Calculated properties

According to hybrid DFT (HSE06), Cd$_2$ZnHgTe$_4$ in Pmm2 has a density of 6.176 g/cm³, a mean distance to the nearest neighbour of 2.755 Å, a lattice constant a of 4.559 Å, a lattice constant b of 9.120 Å, a lattice constant c of 6.474 Å and a mean distance from Zn to its 4 nearest neighbours of 2.689 Å.
At the hybrid DFT (HSE06) level, Au$_3$Sr$_2$Ge in R$\bar{3}$m shows an energy of formation of -0.52 eV per atom.
At the DFT (r2SCAN) level, MgMn3Se3Te in P3m1 (remark: not the ground state) shows an energy of formation of -0.94 eV per atom.
According to r²SCAN+D3(BJ), In$_3$Sc$_6$P$_2$N in C2/m has a volume of 20.0 Å³ per atom.